Calculated properties

formula	space group	system	theory	computed E_gap [eV]
cubic F2Sr	Fm-3m	+1.6% biaxial strain parallel to (110)	HSE06@PBE	8.96
antifluorite K2Te	-	-	revPBE	2.38